{"formula": "Zr2(CN2)N2", "sg": "P-3m1", "case": "species: N2", "xc": "r²SCAN", "N2 removal energy averaged over the entire N2 content [eV per molecule]": 3.38, "relative mass loss Δm/m_0 on full N2 removal [%]": 22.4}